At the r²SCAN on HSE06 geometries level, Re on Si's site in 4H-SiC (P63mc) (4H polytype, charge +2, spin 1/2, on the quasi-cubic site of Si, about C1 symmetry, nucleus: C with 3 Si at 1.92 to 1.94 Å and 1 Re at 1.94 Å, 1.94 Å from the atom with the most spin) shows a net spin on the atom (in its Voronoi cell) of 0.028 electrons.

According to r²SCAN+rVV10, S_Te defect in a free-standing GaTe monolayer (remark: a lower bound, as the guest's own compounds aren't counted; not checked against measurements) has a formation energy when neutral (Ga-rich, with S from α-S) of -1.26 eV and a formation energy when neutral (Te-rich, with S from α-S) of -0.55 eV.

According to ωB97X-D3(BJ), the transition state for gas-phase ligand exchange between WOF$_{4}$ and SiCl(CH$_{3}$)$_{3}$ to give WOClF$_{3}$ and SiF(CH$_{3}$)$_{3}$ (singlet path) has a Si-F distance (forming bond) of 1.99 Å and a Si-F Mayer bond order (forming bond) of 0.41.

At the harmonic transition-state theory on r²SCAN+rVV10//rev-vdW-DF2 level, bond cleavage in NH$_{3}$* to yield NH$_{2}$* and H* on Ir(211) with an acetylacetonate adlayer of 1.6 ligands nm⁻² (1.82 nm² cell, acac: acetylacetonate) (remark: the same calculation in rev-vdW-DF2 missed its lab check on clean surfaces' barriers; the layer rearranges into a lower form than its reference; the layer has a lower arrangement that the search missed; counts from the reactant's rearranged layer; the search may have missed a lower arrangement of the layer) shows a log10 of the forward rate constant in s⁻¹ (200 °C) of 2.5, a log10 of the forward rate constant in s⁻¹ (300 °C) of 4.4 and a log10 of the forward rate constant in s⁻¹ (400 °C) of 5.7.

According to r²SCAN, the Mn$_{\mathrm{In}}$ defect in InP (in its lowest form at each charge) has a lowest principal value of the elastic dipole (positive if it expands the crystal) (charge 0) of -7.0 eV, a middle principal value of the elastic dipole (positive if it expands the crystal) (charge 0) of -3.0 eV and a highest principal value of the elastic dipole (positive if it expands the crystal) (charge 0) of -3.0 eV.

At the r²SCAN molecular dynamics level, the recoil ejection of AlCl2 from the surface of initially clean Al(111) with 7.3 Cl atoms added per nm² (kick along the outward normal to the group AlCl2 as a whole, which has 2 Al-Cl bonds to the surface and whose Al lies 2.07 Å below the highest atom, 0.83 nm² cell at 0 K) (remark: this method missed its lab check on differences between elements' cohesive energies; the fragment may still share charge with the slab where its flight was stopped; the threshold for a recoil of one of its atoms alone could be quite different) shows a threshold recoil energy (at which the Al leaves as AlCl4) of 6.60 eV.

According to PBEsol, the band of the rock of CH3 bonded to N (one mode per cell) at the reacting site after the step O-H* + (O)2Hf(NEtMe)2* → (O)3Hf(NEtMe)* + HNEtMe (earlier: Hf(NEtMe)4 binds at O-H and loses NEtMe as HNEtMe, then the grafted group loses NEtMe as HNEtMe to another O-H) on amorphous SiO$_{2}$ surface with 4.1 OH groups per nm² (1.5 nm² cell) (remark: not checked against measurements; one small patch, and a learned potential made the glass; the product may have lower forms) has an infrared intensity (per cell, field normal to the surface) of 0.0 km/mol.

According to LAK on r²SCAN+rVV10 geometries, HfS2 (P-3m1) with P on 2.08% of the S sites (6.2×10²⁰ cm⁻³) (bulk layered crystal, periodic array of neutral dopants, at the undoped r2SCAN+rVV10 lattice, no spin-orbit coupling) (remark: not checked against measurements; one dopant per cell can't show mixed charge states) has a number of free carriers per dopant in the host's bands of 0.00.